| crystal | symmetry | theory | result |
|---|---|---|---|
| TbPd2Si | Pnma | r²SCAN | bulk modulus 136 GPa |
| C<sub>10</sub>H<sub>18</sub>N<sub>2</sub>O<sub>6</sub>Zn<sub>2</sub> | P2<sub>1</sub>/c | r²SCAN+rVV10 | electron effective mass m* 1.20 m0 |
| scandium uranium oxide (Sc<sub>2</sub>UO<sub>6</sub>) | P4<sub>2</sub>/mnm | HSE | computed band gap 3.76 eV |
| copper manganese gallium sulfide (CuMnGaS<sub>4</sub>) | P4<sub>1</sub>22 | r²SCAN | rigidity modulus 46.1 GPa; Young's modulus (Y) 118 GPa; Poisson ratio 0.28; D<sub>calc</sub> 4.34 g/cc; inverse volume compressibility 91.6 GPa; universal anisotropic index 0.35 |
| intermetallic Ni<sub>2</sub>Cu<sub>3</sub>Zn<sub>4</sub> | C2/m | r²SCAN | rigidity modulus 53.4 GPa; Young's modulus (Y) 143 GPa; Poisson ratio 0.34; D<sub>calc</sub> 8.80 g/cc; inverse volume compressibility 152 GPa; universal anisotropic index 3.6 |
| rubidium lithium cobalt bromide (RbLiCoBr<sub>4</sub>) | P2<sub>1</sub>/m | r²SCAN+U+rVV10 | maximum integrated spin magnetization within an atomic sphere 2.59 Bohr magnetons |
| cesium lead manganese chloride (CsPbMn<sub>2</sub>Cl<sub>8</sub>) | P-3 | r²SCAN+U+rVV10 | effective valence band density of states (300 K) 3.6e+20 cm⁻³; energy separation to the next valence band of the same spin 0.00 eV; splitting between the highest spin-up and highest spin-down valence states 0.23 eV |
| intermetallic MnPt<sub>4</sub> | C2/m | r²SCAN | bulk modulus 233 GPa |
| intermetallic La<sub>2</sub>TiPd<sub>9</sub> | P4/mmm | r²SCAN | Drude plasma frequency 3.60 eV; Fermi velocity v<sub>F</sub> (rms) 5.68 ×10⁵ m/s; ρ<sub>0λ</sub> product 23.9 ×10⁻¹⁶ Ω m²; min. plasma freq. 3.52 eV; maximum plasma energy ħω_p 3.76 eV; ρλ product along the best axis 22.7 ×10⁻¹⁶ Ω m² |
| sodium cadmium gallium fluoride (NaCd<sub>2</sub>GaF<sub>8</sub>) | Cmmm | r²SCAN | 4d-projected electron count per Cd site in the occupied bands 10; centroid of the occupied Cd 4d PDOS (E<sub>VBM</sub> = 0) -4.61 eV; 4s-projected electron count per Ga site in the occupied bands 0.4; centroid of the occupied Ga 4s PDOS (E<sub>VBM</sub> = 0) -5.40 eV; 4p-projected electron count per Ga site in the occupied bands 0.5; centroid of the occupied Ga 4p PDOS (E<sub>VBM</sub> = 0) -3.18 eV |
| platinum indium antimonide (Pt<sub>3</sub>InSb<sub>2</sub>) | Cmcm | r²SCAN | V<sub>zz</sub>(In) 7.89 ×10²¹ V/m²; In quadrupolar asymmetry parameter η<sub>Q</sub> 0.47; absolute value of the nuclear quadrupole coupling constant of indium 147 MHz; In NQR frequency ν<sub>NQR</sub> (highest line) 24.1 MHz |
| francium titanium selenide (FrTiSe<sub>2</sub>) | C2/c | r²SCAN+rVV10 | V<sub>zz</sub>(Fr) 9.00 ×10²¹ V/m²; Fr quadrupolar asymmetry parameter η<sub>Q</sub> 0.49; V<sub>zz</sub>(Ti) -4.47 ×10²¹ V/m²; Ti quadrupolar asymmetry parameter η<sub>Q</sub> 0.23; absolute value of the nuclear quadrupole coupling constant of titanium 26.7 MHz; Ti NQR frequency ν<sub>NQR</sub> (highest line) 5.69 MHz |
| intermetallic TmPdGa | Pnma | r²SCAN | absolute value of the nuclear quadrupole coupling constant of gallium 33.2 MHz; Ga NQR frequency ν<sub>NQR</sub> (highest line) 16.7 MHz |
| tulameenite (FePt<sub>2</sub>Cu) | - | r²SCAN | C<sub>11</sub> 310 GPa; C<sub>12</sub> 169 GPa; C<sub>13</sub> 187 GPa; C<sub>33</sub> 280 GPa; C<sub>44</sub> 115 GPa; C<sub>66</sub> 115 GPa |
| ordered Hf<sub>0.5</sub>Zr<sub>0.5</sub>Ge | Pmc2<sub>1</sub> | r²SCAN | DOS at the Fermi level 0.17 per eV per atom |
| magnesium zirconium nitride (MgZr<sub>2</sub>N<sub>3</sub>) | Pnma | r²SCAN | ρλ figure of merit along the worst transport axis 24.9 ×10⁻¹⁶ Ω m² |